Computed values

compound  symmetry  system  method  result
RhNb5Ta4  P4/mmm  (101) surface, 9.6 Å film  r2SCAN+rVV10  DOS within ~0.2 eV of EF 0.917 states/eV per atom
AgCuO2  P21/c  (010) surface, 9.8 Å film  rev-vdW-DF2  workfunction 5.91 eV